{"compound": "Ge4Te3Se", "space_group": "R3m", "method": "PBEsol", "remark": "doubtful: it includes the strain energy of another functional's geometry", "alloy formation enthalpy from the R3m parent compounds GeTe and GeSe [meV per atom]": 12.63}